Simulation summary

Task: estimate the r2SCAN+rVV10 result for orthorhombic metaboric acid (No. 33).
Answer: ΔE_f -2.0 eV atom⁻¹
Measurements on HBO2 (phase not stated) find a formation enthalpy of -804.6 kJ/mol (298 K).

Task: estimate the r2SCAN+rVV10 result for hexagonal Ta2MnCo3 (No. 194).
Answer: ΔE_f -0.1 eV atom⁻¹

Q: What does DFT-r2SCAN give for hexagonal Co2In2Si3 (No. 194)?
A: The ΔE_f is 0.3 eV atom⁻¹.

Task: estimate the DFT-r2SCAN result for orthorhombic GaTaO2 (No. 65) (no spin).
Answer: ΔE_f -2.0 eV atom⁻¹